Relaxed structures from a DFT study of a free-standing (001) film of 6 cation layers cut from polar orthorhombic (Pca21) ZrO2; polar axis c, 1×2 cell, with 2 × (OH⁻ added on the positive face and H⁺ added on the negative face), doped with 1 Y for Zr and 1 interstitial H per 53 Å² cell

They can include metastable forms, forms that only their symmetry keeps from distorting, and reference structures, such as a clean host or a free molecule. Many lattices were held, and may come from another functional. Learned potentials proposed many of the starting structures, and made any amorphous part.

A film (5 H, 50 O, 1 Y and 23 Zr atoms), relaxed in r2SCAN+rVV10:
79
Lattice="5.0622 0 0 0 10.5463 0 0 0 30.5" pbc="T T F"
H 1.535 1.975 6.976
O 2.147 1.332 7.363
O 2.703 4.209 7.427
H 3.461 4.832 7.391
O 4.671 6.051 8.068
O 0.588 8.689 8.146
O 0.274 3.263 8.29
O 4.398 0.624 8.651
Zr 3.543 2.491 8.676
Zr 1.174 4.972 8.731
Zr 1.168 10.524 8.754
Zr 4.067 7.78 8.88
O 2.369 6.568 9.738
O 2.772 9.248 9.749
O 2.183 1.351 9.987
O 2.684 3.904 9.98
O 0.391 4.687 10.677
O 4.724 7.281 10.674
O 0.45 9.9 10.719
O 4.537 2.126 10.804
Zr 3.722 0.264 11.116
Zr 1.505 8.135 11.147
Zr 3.636 5.415 11.208
Zr 1.307 2.823 11.292
O 2.35 6.681 12.402
O 2.822 9.304 12.379
O 2.321 1.379 12.484
O 2.726 4.05 12.496
O 4.686 0.661 13.121
O 4.662 5.93 13.105
O 0.481 8.552 13.103
O 0.42 3.317 13.198
Zr 3.721 2.449 13.732
Zr 3.779 7.761 13.709
Zr 1.379 10.37 13.702
Zr 1.348 5.138 13.766
O 2.347 1.24 15.003
O 2.765 3.887 15.006
O 2.362 6.537 14.986
O 2.782 9.16 14.979
O 4.7 1.972 15.627
O 4.729 7.236 15.583
O 0.422 9.878 15.609
O 0.418 4.623 15.655
Zr 3.745 0.169 16.25
Zr 1.39 2.811 16.25
Zr 3.719 5.458 16.255
Zr 1.387 8.09 16.258
O 2.382 1.421 17.525
O 2.76 4.048 17.531
O 2.345 6.684 17.552
O 2.778 9.313 17.556
O 4.74 0.717 18.126
O 4.689 5.965 18.126
O 0.387 8.592 18.119
O 0.419 3.325 18.157
Zr 3.759 2.478 18.76
Zr 1.336 5.138 18.785
Zr 1.408 10.387 18.77
Zr 3.736 7.739 18.867
O 2.75 3.889 20.001
O 2.405 1.289 20.061
O 2.275 6.471 20.104
O 2.823 9.205 20.188
O 0.426 9.921 20.499
O 4.641 7.11 20.657
O 4.768 1.934 20.829
O 0.324 4.516 20.764
Zr 3.834 0.165 21.256
Zr 1.552 2.841 21.317
Zr 3.572 5.358 21.3
Y 1.233 8.112 21.453
O 2.582 4.074 22.538
O 2.336 1.151 22.597
O 2.732 6.86 22.781
O 4.498 9.331 22.762
H 3.921 8.71 23.226
H 2.504 1.339 23.524
H 2.41 6.295 23.493

A film (5 H, 50 O, 1 Y and 23 Zr atoms), relaxed in r2SCAN+rVV10:
79
Lattice="5.0622 0 0 0 10.5463 0 0 0 30.6" pbc="T T F"
H 1.533 1.964 6.986
O 2.146 1.321 7.372
O 2.702 4.198 7.434
H 3.46 4.821 7.397
O 4.67 6.042 8.074
O 0.59 8.677 8.157
O 0.273 3.252 8.296
O 4.396 0.612 8.657
Zr 3.543 2.48 8.683
Zr 1.173 4.961 8.738
Zr 1.167 10.513 8.764
Zr 4.066 7.77 8.887
O 2.368 6.557 9.744
O 2.772 9.238 9.758
O 2.182 1.341 9.996
O 2.683 3.893 9.987
O 0.389 4.678 10.683
O 4.722 7.271 10.682
O 0.449 9.89 10.728
O 4.537 2.116 10.807
Zr 3.721 0.255 11.124
Zr 3.634 5.405 11.215
Zr 1.503 8.124 11.155
Zr 1.306 2.813 11.299
O 2.349 6.67 12.407
O 2.82 9.295 12.388
O 2.32 1.371 12.494
O 2.724 4.041 12.505
O 4.686 0.652 13.124
O 4.66 5.922 13.114
O 0.481 8.541 13.115
O 0.414 3.31 13.199
Zr 3.722 2.439 13.741
Zr 3.774 7.752 13.716
Zr 1.378 10.362 13.709
Zr 1.344 5.126 13.773
O 2.348 1.23 15.019
O 2.761 3.872 15.014
O 2.36 6.527 14.985
O 2.783 9.154 14.99
O 4.709 1.962 15.626
O 4.721 7.227 15.594
O 0.418 9.869 15.609
O 0.419 4.611 15.666
Zr 3.752 0.174 16.26
Zr 1.399 2.796 16.275
Zr 3.712 5.434 16.258
Zr 1.376 8.086 16.251
O 2.751 4.044 17.539
O 2.333 6.677 17.538
O 2.405 1.414 17.553
O 2.781 9.313 17.571
O 4.768 0.701 18.126
O 4.672 5.96 18.13
O 0.395 8.579 18.124
O 0.409 3.32 18.167
Zr 3.779 2.435 18.833
Zr 1.324 5.124 18.767
Zr 3.716 7.751 18.81
Zr 1.422 10.394 18.808
O 2.733 3.902 20.003
O 2.371 1.285 20.104
O 2.264 6.488 20.089
O 2.78 9.078 20.216
O 0.457 9.837 20.52
O 4.698 7.113 20.619
O 4.772 1.974 20.789
O 0.303 4.549 20.765
Zr 1.507 2.838 21.304
Zr 3.544 5.342 21.298
Zr 1.195 8.088 21.254
Y 3.816 0.133 21.491
O 2.578 4.148 22.537
O 2.604 7.067 22.627
O 2.157 1.313 22.733
O 4.976 8.901 22.808
H 4.33 8.263 23.143
H 2.272 6.707 23.457
H 2.297 1.674 23.614

A film (5 H, 50 O, 1 Y and 23 Zr atoms), relaxed in r2SCAN+rVV10:
79
Lattice="5.0622 0 0 0 10.5463 0 0 0 30.7" pbc="T T F"
H 1.469 2.019 7.004
O 2.085 1.366 7.371
H 3.397 4.861 7.421
O 2.645 4.238 7.463
O 0.444 8.756 7.915
O 0.183 3.303 8.241
O 4.624 6.115 8.33
O 4.352 0.645 8.676
Zr 3.497 2.487 8.673
Zr 1.121 10.465 8.673
Zr 1.12 4.972 8.79
Zr 4.152 7.927 9.095
O 2.649 9.236 9.732
O 2.33 6.583 9.799
O 2.096 1.293 10.022
O 2.627 3.857 10.008
O 0.214 9.586 10.477
O 0.363 4.611 10.728
O 4.525 2.093 10.824
O 4.684 7.187 10.906
Zr 3.669 0.248 11.067
Zr 3.582 5.381 11.134
Zr 1.506 8.069 11.284
Zr 1.283 2.769 11.36
O 2.81 9.353 12.353
O 2.344 1.345 12.537
O 2.309 6.503 12.453
O 2.835 3.97 12.554
O 4.75 0.596 13.057
O 4.693 5.741 13.211
O 0.668 8.505 13.156
O 0.474 3.272 13.292
H 4.191 4.982 13.543
Zr 3.777 2.324 13.78
Y 3.802 7.805 13.801
Zr 1.409 10.338 13.789
Zr 1.539 5.04 13.886
O 2.4 1.215 15.084
O 2.859 3.838 15.085
O 2.421 6.443 15.125
O 2.755 9.188 15.159
O 4.773 1.872 15.646
O 0.367 9.797 15.608
O 4.82 7.117 15.741
O 0.466 4.55 15.759
Zr 1.413 2.764 16.341
Zr 3.766 0.121 16.361
Zr 3.792 5.45 16.432
Zr 1.414 8.031 16.356
O 2.404 1.384 17.629
O 2.786 4 17.645
O 2.402 6.672 17.684
O 2.812 9.306 17.809
O 0.381 8.54 18.074
O 4.808 0.727 18.15
O 0.403 3.307 18.246
O 4.712 5.985 18.359
Zr 3.764 2.409 18.872
Zr 1.387 5.107 18.878
Zr 1.365 10.325 18.9
Zr 3.8 7.787 19.079
O 2.723 3.809 20.125
O 2.386 1.201 20.174
O 2.311 6.401 20.203
O 5.004 9.51 20.219
O 2.494 9.136 20.555
O 4.818 1.7 20.913
O 0.248 4.383 20.915
O 4.654 7.046 20.95
Zr 1.521 2.769 21.427
Zr 3.503 5.28 21.445
Zr 3.822 0.049 21.486
Zr 0.986 8.224 21.656
O 2.332 1.104 22.724
O 2.564 3.997 22.66
O 2.292 6.924 22.766
O 4.952 9.465 22.756
H 2.401 1.243 23.673
H 2.206 6.694 23.696

A film (5 H, 50 O, 1 Y and 23 Zr atoms), relaxed in r2SCAN+rVV10:
79
Lattice="5.0622 0 0 0 10.5463 0 0 0 30.7" pbc="T T F"
H 1.454 1.994 6.976
O 2.07 1.347 7.353
O 2.627 4.218 7.433
H 3.384 4.842 7.387
O 4.61 6.049 8.046
O 0.466 8.723 8.052
O 0.184 3.261 8.231
O 4.302 0.632 8.683
Zr 3.464 2.511 8.656
Zr 1.089 4.96 8.738
Zr 1.083 10.513 8.722
Zr 4.006 7.769 8.865
O 2.307 6.557 9.734
O 2.683 9.24 9.71
O 2.095 1.358 9.978
O 2.619 3.885 9.996
O 0.31 4.64 10.647
O 4.689 7.258 10.641
O 0.37 9.875 10.655
O 4.511 2.105 10.821
Zr 3.65 0.277 10.997
Zr 3.567 5.399 11.204
Zr 1.445 8.136 11.165
Zr 1.266 2.818 11.344
O 2.323 6.688 12.414
O 2.876 9.309 12.368
O 2.343 1.37 12.506
O 2.651 4.074 12.547
O 4.662 5.88 13.005
O 0.467 8.582 13.032
O 4.696 0.609 13.138
O 0.373 3.271 13.249
H 4.217 10.373 13.451
Zr 3.797 7.674 13.686
Zr 1.551 10.316 13.787
Zr 3.654 2.505 13.866
Zr 1.289 5.153 13.861
O 2.429 6.494 15.005
O 2.827 9.058 15.003
O 2.326 1.254 15.051
O 2.731 3.896 15.079
O 4.879 7.058 15.377
O 0.485 9.836 15.438
O 4.691 1.989 15.686
O 0.389 4.59 15.725
Zr 1.346 2.755 16.312
Zr 3.716 5.501 16.327
Zr 1.286 8.126 16.288
Y 3.791 10.542 16.54
O 2.77 4.093 17.585
O 2.29 6.706 17.572
O 4.794 8.604 17.551
O 2.336 1.49 17.708
O 2.335 9.309 17.987
O 0.403 3.427 18.226
O 4.818 0.858 18.335
O 4.655 6.061 18.272
Zr 3.73 2.579 18.775
Zr 1.36 5.213 18.766
Zr 3.699 7.871 19.025
Zr 1.391 0.125 19.207
O 2.637 3.925 20.091
O 0.018 9.278 20.061
O 2.209 6.508 20.167
O 2.775 1.363 20.255
O 2.555 9.236 20.675
O 4.638 6.928 20.887
O 0.327 1.23 21.008
O 0.138 4.142 21.078
Zr 3.502 5.279 21.427
Zr 1.648 2.762 21.51
Zr 1.089 8.032 21.523
Zr 4.008 10.461 21.569
O 2.634 4.005 22.711
O 2.369 6.814 22.744
O 0.045 9.256 22.709
O 2.723 1.138 22.797
H 2.218 6.526 23.648
H 2.864 1.346 23.724

A film (5 H, 50 O, 1 Y and 23 Zr atoms), relaxed in r2SCAN+rVV10:
79
Lattice="5.0622 0 0 0 10.5463 0 0 0 30.9" pbc="T T F"
H 1.803 8.547 7
H 4.156 10.533 7.636
H 3.572 4.991 7.72
O 2.834 4.344 7.82
O 2.858 1.062 7.881
O 2.138 8.643 7.896
O 4.884 9.911 7.881
O 4.891 6.153 8.223
O 0.368 3.16 8.537
Zr 1.539 10.452 8.904
Zr 3.572 2.611 8.961
Zr 1.168 4.99 9.015
Y 4.021 7.979 8.996
O 2.3 6.552 10.101
O 2.697 9.31 10.228
O 2.228 1.304 10.314
O 2.643 3.871 10.338
O 0.246 9.716 10.582
O 4.646 1.875 10.75
O 0.266 4.565 10.91
O 4.688 7.2 11.015
Zr 3.693 0.192 11.488
Zr 1.267 2.784 11.54
Zr 3.596 5.474 11.493
Zr 1.376 8.091 11.472
O 2.318 1.397 12.809
O 2.672 4.044 12.822
O 2.266 6.669 12.763
O 2.71 9.305 12.78
O 4.713 0.704 13.311
O 0.327 3.308 13.426
O 4.618 5.926 13.432
O 0.35 8.619 13.351
Zr 3.707 7.73 14.019
Zr 1.337 10.377 14.048
Zr 3.654 2.478 14.061
Zr 1.295 5.106 14.065
O 2.315 1.219 15.342
O 2.311 6.495 15.319
O 2.687 3.861 15.356
O 2.738 9.131 15.36
O 4.67 1.929 15.897
O 4.695 7.192 15.864
O 0.353 9.861 15.885
O 0.337 4.586 15.992
Zr 3.696 0.146 16.587
Zr 1.314 2.789 16.595
Zr 3.659 5.462 16.602
Zr 1.324 8.05 16.564
O 2.325 1.41 17.864
O 2.697 4.043 17.88
O 2.306 6.702 17.885
O 2.72 9.332 18.012
O 0.287 8.561 18.281
O 4.72 0.756 18.373
O 0.319 3.33 18.496
O 4.625 6.022 18.524
Zr 3.671 2.439 19.107
Zr 1.281 5.142 19.093
Zr 1.278 10.349 19.11
Zr 3.709 7.805 19.277
O 2.286 1.224 20.398
O 2.62 3.835 20.352
O 2.219 6.428 20.41
O 4.913 9.54 20.429
O 2.402 9.16 20.761
O 4.715 1.728 21.136
O 0.144 4.412 21.139
O 4.565 7.064 21.139
Zr 1.42 2.794 21.649
Zr 3.725 0.069 21.701
Zr 3.4 5.306 21.665
Zr 0.889 8.246 21.855
O 2.238 1.128 22.944
O 2.458 4.026 22.883
O 2.204 6.952 22.971
O 4.852 9.476 22.965
H 2.312 1.269 23.892
H 2.111 6.725 23.9

A film (5 H, 50 O, 1 Y and 23 Zr atoms), relaxed in r2SCAN+rVV10:
79
Lattice="5.0622 0 0 0 10.5463 0 0 0 30.9" pbc="T T F"
H 1.702 8.715 6.981
H 1.497 2.168 7.488
O 2.166 1.481 7.676
H 3.579 4.882 7.685
O 2.817 4.279 7.783
O 1.903 8.834 7.914
O 4.954 6.245 8.299
O 4.522 0.498 8.519
O 0.33 3.287 8.489
Zr 3.68 2.429 8.929
Zr 1.299 0.015 9.001
Zr 1.225 5.01 9.023
Y 3.888 7.936 9.155
O 2.359 6.539 10.111
O 2.295 1.27 10.287
O 2.756 3.813 10.303
O 2.591 9.286 10.315
O 0.169 9.585 10.592
O 4.707 1.876 10.891
O 0.39 4.571 10.955
O 4.688 7.15 11.079
Zr 3.7 0.145 11.492
Zr 3.663 5.384 11.516
Zr 1.39 8.037 11.538
Zr 1.355 2.777 11.558
O 2.344 1.336 12.81
O 2.742 3.979 12.837
O 2.315 6.591 12.776
O 2.759 9.247 12.823
O 4.736 0.615 13.357
O 0.406 8.553 13.399
O 0.397 3.253 13.458
O 4.666 5.858 13.466
Zr 3.747 7.666 14.042
Zr 3.723 2.402 14.068
Zr 1.351 5.048 14.09
Zr 1.381 10.327 14.084
O 2.368 6.439 15.338
O 2.377 1.165 15.356
O 2.755 3.802 15.367
O 2.794 9.072 15.392
O 4.734 1.871 15.911
O 4.749 7.137 15.887
O 0.417 9.808 15.926
O 0.407 4.535 16.022
Zr 3.752 0.089 16.609
Zr 1.379 2.733 16.611
Zr 3.72 5.403 16.62
Zr 1.38 7.991 16.59
O 2.385 1.352 17.881
O 2.759 3.983 17.897
O 2.367 6.641 17.903
O 2.781 9.274 18.038
O 0.349 8.497 18.31
O 4.778 0.698 18.394
O 0.381 3.269 18.515
O 4.684 5.961 18.545
Zr 3.732 2.381 19.127
Zr 1.34 5.082 19.109
Zr 1.336 10.29 19.132
Zr 3.766 7.746 19.3
O 2.344 1.166 20.416
O 2.678 3.777 20.37
O 2.276 6.369 20.428
O 4.97 9.482 20.451
O 2.459 9.101 20.784
O 4.772 1.67 21.155
O 0.201 4.354 21.158
O 4.62 7.006 21.162
Zr 3.782 0.011 21.722
Zr 1.476 2.736 21.667
Zr 3.457 5.248 21.684
Zr 0.946 8.188 21.878
O 2.515 3.967 22.901
O 2.291 1.068 22.962
O 2.259 6.891 22.991
O 4.909 9.419 22.987
H 2.358 1.204 23.912
H 2.165 6.661 23.919

A film (5 H, 50 O, 1 Y and 23 Zr atoms), relaxed in r2SCAN+rVV10:
79
Lattice="5.0622 0 0 0 10.5463 0 0 0 31.1" pbc="T T F"
H 2.515 4.025 7.019
H 1.413 2.116 7.843
O 2.13 1.446 7.89
O 2.797 4.253 7.911
H 4.119 5.353 8.006
O 4.788 6.011 8.313
O 0.976 8.668 8.539
O 0.325 3.29 8.7
O 4.425 0.495 8.912
Zr 3.666 2.384 9.173
Y 4.06 7.994 9.199
Zr 1.246 10.481 9.229
Zr 1.27 4.981 9.293
O 2.423 6.526 10.225
O 2.761 3.875 10.426
O 2.773 9.293 10.418
O 2.279 1.316 10.509
O 0.421 4.605 11.13
O 4.815 7.18 11.066
O 0.387 9.828 11.115
O 4.659 2.016 11.161
Zr 1.48 8.105 11.634
Zr 3.723 0.21 11.687
Zr 3.693 5.46 11.673
Zr 1.374 2.784 11.769
O 2.378 6.665 12.9
O 2.359 1.382 13.015
O 2.764 4.042 12.977
O 2.809 9.294 12.973
O 4.734 0.67 13.604
O 4.713 5.93 13.565
O 0.463 8.556 13.58
O 0.432 3.306 13.661
Zr 1.378 5.111 14.245
Zr 3.788 7.736 14.213
Zr 1.393 10.353 14.239
Zr 3.745 2.454 14.254
O 2.375 1.217 15.532
O 2.774 3.865 15.525
O 2.397 6.492 15.485
O 2.812 9.127 15.553
O 4.771 7.18 16.049
O 4.726 1.942 16.114
O 0.43 9.856 16.094
O 0.424 4.597 16.172
Zr 3.763 0.146 16.774
Zr 1.394 2.788 16.771
Zr 3.736 5.452 16.787
Zr 1.398 8.044 16.752
O 2.391 1.403 18.051
O 2.77 4.033 18.058
O 2.381 6.69 18.06
O 2.796 9.324 18.2
O 0.367 8.545 18.474
O 4.786 0.744 18.568
O 0.393 3.325 18.677
O 4.697 6.012 18.71
Zr 3.746 2.431 19.289
Zr 1.355 5.134 19.275
Zr 1.351 10.342 19.296
Zr 3.783 7.799 19.465
O 2.695 3.829 20.533
O 2.358 1.219 20.583
O 2.296 6.422 20.588
O 4.984 9.533 20.617
O 2.473 9.155 20.949
O 4.788 1.724 21.324
O 0.22 4.408 21.322
O 4.638 7.059 21.328
Zr 1.494 2.789 21.833
Zr 3.475 5.299 21.846
Zr 3.796 0.066 21.887
Zr 0.96 8.244 22.045
O 2.306 1.122 23.129
O 2.535 4.02 23.066
O 2.274 6.943 23.153
O 4.924 9.475 23.153
H 2.377 1.261 24.078
H 2.181 6.71 24.081
